Crystal; Symmetry; System; Theory; Result
NaLaZr2O6; P4/mmm; at 12 GPa; r2SCAN meta-GGA; electron effective mass 0.59 mₑ
CdZnGe2O6; R3; -; SevenNet-l3i5 (machine-learned potential); formation energy per atom -1.48 eV per atom